At the transition-state theory on HSE06-D3(BJ)//r2SCAN+rVV10 level, the reaction [C3H8Si]H* + RuO4 → [C3H8Si]ORuO2(OH)* at a full inhibitor layer of (dimethylamino)trimethylsilane (bound by SiMe3(NMe2) + H* → SiC3H9* + C2H7N; 2.8 per nm²) on amorphous SiO2 with 4.1 OH per nm² (1.45 nm² cell, gas at 10 Pa) (remark: not checked against measurements; an unconfirmed saddle; one patch of a glass that a learned potential made; the slab has a lower form; with estimated vibrations) shows an Arrhenius E_a of the reaction from the adsorbed state at 250 °C of 1.02 eV, a log10 k_fwd (k_fwd in s⁻¹, adsorbed reactant) at 250 °C of 2.2, a decadic logarithm of the reverse reaction rate constant, k in s⁻¹, at 250 °C of -7.7 and a log10(r_fwd / s⁻¹) per site at 250 °C, reverse reaction neglected of -6.2.
According to transition-state theory on optB88-vdW//r2SCAN+rVV10, the reaction C4H12NSi* + H2O → C4H13NOSi + H* at a full inhibitor layer of bis(dimethylamino)dimethylsilane (bound by SiMe2(NMe2)2 + H* → SiC4H12N* + C2H7N; 2.0 per nm²) on β-Si3N4(0001) with 6.0 OH and 6.0 NH per nm² (1.50 nm² cell, gas at 10 Pa) (remark: r2SCAN+rVV10 missed its lab check on layers' densities and losses; the slab has a lower form) has an Arrhenius E_a of the reaction from the adsorbed state at 250 °C of 1.41 eV, a log10 k_fwd (k_fwd in s⁻¹, adsorbed reactant) at 250 °C of -1.8, a decadic logarithm of the reverse reaction rate constant, k in s⁻¹, at 250 °C of -2.7, an E_a,des of the gaseous product at 250 °C (Arrhenius) of 1.11 eV, a log10[k_des(product) (s⁻¹)] at 250 °C of 7.3 and a log10 of the reaction probability per surface collision at 250 °C of -15.8.